Calculated properties

tetragonal ZrMgY2 (P4/mmm, no. 123) by r²SCAN (remark: metallic, and in good metals electrons carry most of the heat) -> Pugh's ratio B/G 1.68, compressional wave velocity 4.40 km/s, speed of sound (transverse waves) 2.54 km/s, v_m 2.82 km/s, Debye temperature 276 K, lower limit of lattice thermal conductivity 0.57 W m⁻¹ K⁻¹